DFT results

At the HSE06 level, an O vacancy with added F near the interface of amorphous SiO2 on amorphous InGaZnO4 (model 2) (6.6 Å into the amorphous InGaZnO4 from interface 1) (remark: one site in one model; a nearby site is lower; a lower state of another sort isn't counted; a lower structure may be missing; not checked against measurements) shows an energy to release F to an interstitial site 7.0 Å into amorphous InGaZnO$_{4}$, Fermi level at the VBM of amorphous InGaZnO$_{4}$ of -0.22 eV and a binding energy (positive if bound) relative to interstitial F 7.0 Å into the amorphous InGaZnO$_{4}$, Fermi level at mid-gap of amorphous InGaZnO$_{4}$ of 2.86 eV.